| formula | functional | remark | segregation energy relative to the same defect in bulk NiAl (negative = favourable) [eV] |
|---|---|---|---|
| vacancy-mediated diffusion of substitutional Si paired with a vacancy on the Ni sublattice along the Σ3 (112)[1-10] symmetric tilt boundary of CsCl-type NiAl | RPBE | not checked against measurements; the defect's lowest form includes an antisite, and might come apart | -0.66 |